1. ferroelectric orthorhombic hafnium oxide, pair made of a substitutional Zr impurity at the Hf site and a substitutional Zr impurity at the Hf site, charge -1, spin 1/2, about C1 symmetry, nucleus: Hf with 7 O at 2.06 to 2.23 Å, 3.51 Å from the atom with the most spin: DD-PBE0 on HSE06 geometries (remark: hardly checked against measurements for such a metal; the electron may be partly the host's own; the isotropic part lacks core polarization) ¹⁷⁷Hf isotropic hyperfine parameter a_iso 27.5 MHz, dipolar ¹⁷⁷Hf hyperfine coupling constant T (A∥ = a_iso + 2T) -0.73 MHz